We ran r²SCAN on an isolated Se solute atom in vanadium aluminum carbide MAX phase (P63/mmc, No. 194) (remark: it replaces Al) and found that its enthalpy of solution at saturation is 2.25 eV and its ΔV on adding the solute is -0.3 Å³ per solute atom.
When Si on Hf's site next to Ti on Hf's site in monoclinic HfO2 (P21/c) is calculated with HSE06 (remark: some electrons of Si_Hf–Ti_Hf(-3) may be the host's own), the (2-/3-) thermodynamic transition level above the valence band edge is 5.26 eV and the (2-/3-) thermodynamic transition level below the conduction band edge is 0.43 eV.
We ran r²SCAN on a random alloy of Sc5Ge0.75Si2.25 (P63/mcm) and found that its formation enthalpy is -0.8 eV per atom.
When Mg on Al's site in Ca3Al2Si3O12 (Ia-3d) is calculated with r2SCAN with HSE06 band edges (remark: further charges may be stable), the zero-phonon transition energy for electron capture by the q = 0 defect is 5.61 eV, the lattice reorganization energy λ (e⁻ capture, initial q = 0) is 1.29 eV, the average phonon energy for electron capture in charge state 0 is 75 meV, the lower-bound Huang-Rhys factor for capture of an electron by the defect with charge 0 is 17.1, the classical energy barrier to non-radiative electron capture by the defect in charge state 0 is 3.63 eV and the peak emission energy E_em for electron capture at charge 0 (if radiative) is 4.32 eV.
When a N-for-O substitution in krieselite (Al2GeO4F2) (4c (0.25, 0.25, 0.96)) is calculated with HSE06 (remark: further charges may be stable), the (0/-) thermodynamic transition level above the valence band edge is 3.29 eV and the (0/-) thermodynamic transition level below the conduction band edge is 3.18 eV.
We ran r2SCAN with HSE06 band edges on a Ti-on-La antisite in lanthanum dititanate (P21, No. 4) (2a site, fractional coordinates 0.35, 0.54, 0.89, growth limit where the defect forms most readily) (remark: further charges may be stable) and found that its defect formation energy at the valence band maximum (q = +1) is -2.01 eV, its defect formation energy at the valence band maximum (q = 0) is 1.48 eV and its defect formation energy at the valence band maximum (q = -1) is 6.75 eV.
We ran HSE06 on a (0 1 0)-oriented surface of scandium vanadium oxide (Sc2V3O8) (P-1, No. 2) (O termination above O and ScV, from the bulk band edges) and found that its EA is 2.9 eV.
We ran r2SCAN+rVV10 with HSE06 band edges on H at an interstitial site in hafnium disulfide (R-3m, No. 166) (remark: further charges may be stable) and found that its (+/-) thermodynamic transition level above the valence band edge is 1.70 eV and its (+/-) thermodynamic transition level below the conduction band edge is 0.07 eV.
When a (0001)-oriented surface of Co-Ru compound Co3Ru (P-6m2, No. 187) (Co termination above Co and Co and, on the other side, Ru termination above Co) is calculated with r²SCAN, the average surface formation energy is 2.23 J/m2 and the azimuthally averaged mean surface stress (tensile > 0) is 3.7 N/m.
We ran r²SCAN on a (0 0 1)-oriented surface of strontium yttrium rhodium oxide (Sr2YRhO6) (P21/c, No. 14) (O termination above 2 Sr and, on the other side, 2 O termination above YRh) and found that its average surface formation energy is 1.15 J/m2 and its azimuthally averaged mean surface stress (tensile > 0) is 0.4 N/m.
We ran HSE06 on O vacancy in AgAlO2 (P63/mmc) (remark: further charges may be stable) and found that its (2+/+) thermodynamic transition level above the valence band edge is 1.11 eV, its (2+/+) thermodynamic transition level below the conduction band edge is 1.74 eV, its (+/0) thermodynamic transition level above the valence band edge is 1.62 eV and its (+/0) thermodynamic transition level below the conduction band edge is 1.23 eV.
When the Ba-Ir-In compound Ba2IrIn (Cm, No. 8) is calculated with r2SCAN+rVV10, the total m_s (with SOC) is 0.29 μB per formula unit.
When a (1 1 0)-oriented surface of lead diselenide (Pa-3, No. 205) (Se termination above Pb (out of Pb2Se2) and Se, from the bulk band edges) is calculated with r2SCAN+rVV10, the ionization potential (IP) is 4.4 eV.
When a C-for-P substitution in CdSbP (C2, No. 5) is calculated with HSE06, the (0/-) thermodynamic transition level above the valence band edge is 0.00 eV and the (0/-) thermodynamic transition level below the conduction band edge is 0.71 eV.
We ran r2SCAN+rVV10 with HSE06 band edges on H at an interstitial site in ordered Cs0.4Rb0.6Br (C2/m, No. 12) (defect formation energy minimized over growth conditions) and found that its defect formation energy at the valence band maximum (q = +1) is -0.63 eV, its defect formation energy at the valence band maximum (q = 0) is 2.81 eV and its defect formation energy at the valence band maximum (q = -1) is 5.77 eV.
We ran r2SCAN+rVV10 with HSE06 band edges on a F-for-Te substitution in ordered Mg0.5Cd0.5Te (Cm, No. 8) (2a site, fractional coordinates 0.07, 0, 0.69, growth limit where the defect forms most readily) and found that its defect formation energy at the valence band maximum (q = +1) is 0.52 eV, its defect formation energy at the valence band maximum (q = -1) is 3.62 eV, its defect formation energy at the valence band maximum (q = -2) is 6.25 eV and its defect formation energy at the valence band maximum (q = -3) is 9.14 eV.